Task: estimate the GGA-PBEsol result for Ag3CuTi4Zr4 [Cm, No. 8].
Answer: volume 18.1 Å³/atom

Task: estimate the BEEF-vdW result for RuZr4 [P-1, No. 2].
Answer: volume 20.9 Å³/atom

Task: estimate the r²SCAN result for AuPd8 [C2/m, No. 12].
Answer: volume 15.3 Å³/atom

Q: What does r2SCAN+SOC give for Nb4HfN5 [I4/m, No. 87]?
A: The volume is 11.0 Å³/atom.

Task: estimate the BEEF-vdW result for Ta3SiGe4 [P-43m, No. 215].
Answer: volume 25.0 Å³/atom

Q: What does MS-B86bl give for YLaN2 [P4/mmm, No. 123]?
A: The volume is 16.8 Å³/atom.

Task: estimate the MACE-MPA-0 (machine-learned potential) result for Heusler TiCo2Al [Fm-3m].
Answer: volume 12.4 Å³/atom

Q: What does WC give for BiHg4KAs2 [P4mm, No. 99] (remark: doubtful: it relaxed to a cell whose proportions differ from the given one's by over 8%)?
A: The volume is 27.0 Å³/atom.

Task: estimate the HSE result for Pt4Ta4Si3Ge [Pm, No. 6].
Answer: volume 15.2 Å³/atom

Task: estimate the PET-OMat-S (machine-learned potential) result for Ga4Co2Fe [I4/mmm, No. 139].
Answer: volume 13.4 Å³/atom

Task: estimate the r²SCAN result for ZrNb2C3 [Immm].
Answer: volume 11.8 Å³/atom

Task: estimate the SevenNet-0 (machine-learned potential) result for IrRuO4 [I41md, No. 109].
Answer: volume 10.9 Å³/atom